Computed values

Q: What does rev-vdW-DF2 with spin-orbit coupling give for AbA-BcB-AbA-BcB-stacked 4-layer MoS2 (sites lettered from the bottom, anions in capitals, doped by two symmetric gates, carriers at 300 K, atoms held fixed) (remark: not checked against measurements)?
A: The layer-resolved hole fraction (layer 3 from the bottom, n_h = 1×10¹³ cm⁻²) is 0.35, the layer-resolved hole fraction (layer 4 from the bottom, n_h = 1×10¹³ cm⁻²) is 0.12, the layer-resolved hole fraction (layer 1 from the bottom, n_h = 0.3×10¹³ cm⁻²) is 0.11, the layer-resolved hole fraction (layer 2 from the bottom, n_h = 0.3×10¹³ cm⁻²) is 0.43, the layer-resolved hole fraction (layer 3 from the bottom, n_h = 0.3×10¹³ cm⁻²) is 0.36 and the layer-resolved hole fraction (layer 4 from the bottom, n_h = 0.3×10¹³ cm⁻²) is 0.10.